First-principles data

When WMoSSe3 (Pmn21) is calculated with DFT (LDA) (remark: doubtful: it includes the strain energy of another functional's geometry), the E<sub>form</sub> is -0.76 eV/atom.

When Zr<sub>4</sub>S<sub>2</sub>Se<sub>5</sub>Te (P3m1, no. 156) is calculated with rVV10, the E<sub>form</sub> is -1.35 eV/atom.

We ran DFT (PBEsol) on Ag<sub>2</sub>CuSi (P4/mmm, no. 123) and found that its frequency of the lowest Γ-point optical mode (negative values denote imaginary frequencies) is 86.06 cm-1.

When wurtzite indium phosphide (P6<sub>3</sub>mc, no. 186) (ε_[11-20] = -0.8%, uniaxial) is calculated with GFN1-xTB (tight binding), the elastic strain energy is 0.403 meV atom⁻¹ and the axial stress under uniaxial loading (tensile positive) is -0.595 GPa.

We ran HISS on AlW3 (P4/mmm) and found that its mean density of states in a window of roughly ±0.2 eV centred on E<sub>F</sub> is 0.468 states/eV per atom and its average Fermi velocity is 6.652 10⁵ m/s.

We ran DFT (r2SCAN) on Au<sub>2</sub>AgIn<sub>2</sub>Sn (P-4m2, no. 115) and found that its mean density of states in a window of roughly ±0.2 eV centred on E<sub>F</sub> is 0.334 states/eV per atom, its unscreened plasma energy averaged over polarisation directions is 6.420 eV, its ħω_p,ab is 6.808 eV, its c-axis unscreened plasma energy is 5.564 eV, its orientationally averaged ρλ figure of merit is 13.02 10⁻¹⁶ Ω m² and its basal-plane resistivity scaling figure of merit (ρ<sub>0λ</sub>) is 11.76 10⁻¹⁶ Ω m².

When Sc3FeO (Pm-3m) is calculated with HSE12, the computed bandgap is 0.00 eV.

We ran DFT (LDA) on LaIr<sub>2</sub>Ga<sub>2</sub> (I4/mmm, no. 139) (remark: doubtful: it includes the strain energy of another functional's geometry) and found that its E<sub>form</sub> is -0.70 eV/atom.

We ran PBEsol+D3(BJ) on Na3Sr2CaAsSb2 (Amm2) and found that its E<sub>form</sub> is -0.88 eV/atom.

We ran DFT (PBEsol) on CoCu<sub>5</sub>Al<sub>6</sub> (C2/m, no. 12) (remark: doubtful: the cell and its end members may not have kept one structure) and found that its mixing enthalpy with respect to Pm-3m CoAl and Pm-3m CuAl is -36.16 meV atom⁻¹.

We ran r2SCAN+D4 on Hg<sub>2</sub>Te<sub>2</sub>SeS<sub>3</sub> (Cm, no. 8) and found that its conduction-band effective mass is 0.29 m₀.

We ran OFR2 on TiPdS<sub>2</sub> (P-6m2, no. 187) and found that its average volume per atom is 17.5 Å³/atom.

When LiLuNiSn (F-43m, no. 216) (biaxial ε<sub>∥</sub> = +2%, (001) plane) is calculated with DFT (PBEsol), the frequency of the lowest Γ-point optical mode (negative values denote imaginary frequencies) is 136.6 cm-1.

We ran DFT (PBEsol) on rubidium hexafluorotantalate (Fm-3m, no. 225) (+2% strain along the [001] axis, no transverse cell relaxation) (remark: without LO-TO splitting) and found that its maximum zone-center phonon frequency (no LO-TO splitting) is 678 cm-1.

When BaMnSO (P2<sub>1</sub>/m, no. 11) (biaxial ε<sub>∥</sub> = +2%, (010) plane) is calculated with DFT (r2SCAN), the maximum zone-centre phonon frequency ω<sub>max</sub> of the modelled cell is 633.8 cm-1, the maximum atom-resolved spin moment is 3.900 μ_B, the elastic strain energy is 7.060 meV atom⁻¹ and the avg. in-plane stress (+ = tension) is 2.668 GPa.

We ran DFT (PBEsol) on Cs<sub>2</sub>Cu<sub>2</sub>SSe (Amm2, no. 38) and found that its Voigt–Reuss–Hill shear modulus is 6.59 GPa, its Hill-averaged Young's modulus is 17.51 GPa, its Hill-averaged Poisson ratio is 0.329, its longitudinal wave velocity of the polycrystalline aggregate is 2.505 km/s and its S-wave velocity of the polycrystalline material is 1.266 km/s.